a-SiO2 with an OH site density of 4.1 sites/nm², reaction O-H* + Ru(tmm)(CO)3 → O-Ru(CO)3(tmm·H)* (Ru(tmm)(CO)3 = tricarbonyl(trimethylenemethane)ruthenium) at a full inhibitor layer of HCOOH (bound by HCOOH + OH* → CHO2* + H2O; 4.1 per nm²), less one molecule per cell,, 1.45 nm² periodic slab, gas held at 10 Pa; transition-state theory on rev-vdW-DF2//r2SCAN+rVV10 (remark: not checked against measurements; one patch of a glass that a learned potential made; the slab has a lower form; with estimated vibrations); Arrhenius activation energy for reaction from the adsorbed state (250 °C) 1.17 eV; lg(k/s⁻¹) for the reaction starting from the adsorbed state, 250 °C 0.6; log10(k_rev/s⁻¹) at 250 °C 6.5; log10 of the gross forward rate per site in s⁻¹ at 250 °C, not corrected for the reverse reaction -9.4
amorphous Si3N4 with 4.3 NH2 and 4.3 NH per nm², reaction N-H* + MoCl5 → N-MoCl4* + HCl at a full inhibitor layer of butanoic acid (bound by nPrCOOH + NH2* → C4H7O2* + NH3; 4.3 per nm²), less one molecule per cell,, 1.16 nm² cell, gas at 10 Pa; transition-state theory on optB88-vdW//r2SCAN+rVV10 (remark: not checked against measurements; from a constrained structure, not a true saddle; its edge-sharing tetrahedra may be unusually reactive; one patch of a glass that a learned potential made; the slab has a lower form; the true top may be higher; with estimated vibrations); Arrhenius activation energy for reaction from the adsorbed state (400 °C) 1.29 eV; lg(k/s⁻¹) for the reaction starting from the adsorbed state, 400 °C 3.5; log10 γ (γ = reaction probability per collision) at 400 °C -7.8
pristine Ru(0001), reaction [C4H9S]* + Ru(C6H6)(chd) → [C4H9S]Ru(C6H6)* + chd (Ru(C6H6)(chd) = (benzene)(1,3-cyclohexadiene)ruthenium) at a full inhibitor layer of butanethiol (bound by BuSH → C4H9S* + ½ H2; 5.7 per nm²), 1.57 nm² periodic slab, gas held at 10 Pa; transition-state theory on r2SCAN+rVV10 (remark: not checked against measurements; from a constrained structure, not a true saddle; with estimated vibrations); Arrhenius activation energy for reaction from the adsorbed state (250 °C) 6.79 eV; lg(A/s⁻¹) for the forward reaction of the adsorbed reactant, T = 250 °C 12.9; lg(k/s⁻¹) for the reaction starting from the adsorbed state, 250 °C -52.6; log10 γ (γ = reaction probability per collision) at 250 °C -66.2